Simulation summary

Compound	Space group	System	Functional	Remark	Result
NiAgBi2	P-3m1	(10-10) surface, 11.1 Å film	r2SCAN	-	electronic density of states near the Fermi level (within about 0.2 eV) 0.457 states/eV per atom
monoclinic ZnN₂F₂	C2/m, no. 12	Ga-for-Zn substitution, 1/7 substitution	PET-OMAD-S+D3(BJ) (machine-learned potential)	-	substitutional energy -0.4 eV
Sc2NiAg	P4/mmm	-	LDA	-	electronic density of states near the Fermi level (within about 0.2 eV) 0.763 states/eV per atom; mean magnitude of the group velocity on the Fermi surface 4.643 10⁵ m/s
monoclinic In₃Ga₂AlN₃As₃	Cm, no. 8	-	HSE06	doubtful: it includes the strain energy of another functional's geometry	heat of formation -0.2 eV atom⁻¹
TiMnPtAl	F-43m	(110) surface, 6.3 Å film	PBEsol+DMFT	-	largest long-lived d-shell local moment in the paramagnetic state 3.670 Bohr magnetons; max. d-shell μ_inst 3.774 Bohr magnetons
Be12Pd	I4/mmm	-	HSE06	-	electronic density of states near the Fermi level (within about 0.4 eV) 0.128 states/eV per atom
TaNbPd10Ag4	Cmmm	-	r2SCAN	-	average distance from Ta to its 12 nearest neighbors 2.759 Å
tetragonal Ba₄In₂O	I4₁/amd, no. 141	Bi-for-In substitution, 1/8 substitution	HSE06	-	substitutional energy -0.9 eV
Ti5Ga2N3	R-3m	-	LDA	-	electronic density of states near the Fermi level (within about 0.4 eV) 0.452 states/eV per atom
Zr4PtGa3	P4/mmm	-	r2SCAN	-	cell volume per atom 18 Å³/atom
rhombohedral ordered In₀.₂₅Al₀.₇₅P₀.₂₅As₀.₇₅	R3m, no. 160	(112̄0) surface, 4.1 Å thick film	HISS	-	conduction band minimum below the vacuum level 3.5 eV
cubic Nb₈Mn₃Fe₅	Pm3̄m, no. 221	-	SevenNet-l3i5 (machine-learned potential)	-	Voigt–Reuss–Hill shear modulus 37.15 GPa; Young's modulus (Voigt–Reuss–Hill average) 104.8 GPa; single-crystal elastic constant C11 249.2 GPa; single-crystal elastic constant C12 170.5 GPa; single-crystal elastic constant C44 35.77 GPa; highest Gamma-point phonon wavenumber of the calculated cell 237.2 cm^-1
4Hb-TaSe2	P63/mmc	Br substituting for Se (site 2 of 2), 1 in 32	rVV10	doubtful: the cell isn't fully relaxed	substitutional energy -0.6 eV
orthorhombic Mo₂CoB₂	Immm, no. 71	(1 0 0) surface, 7.9 Å thick film	r²SCAN+rVV10	-	computed band gap 0.0 eV
hexagonal MgMn₆P₄	P6̄m2, no. 187	-	PBEsol+DMFT	-	largest long-lived d-shell local moment in the paramagnetic state 2.262 Bohr magnetons; max. d-shell μ_inst 2.781 Bohr magnetons
monoclinic V₅Se₃S	Cm, no. 8	-	r2SCAN	-	average distance from Se to its 6 nearest neighbors 2.518 Å; average distance from S to its 6 nearest neighbors 2.410 Å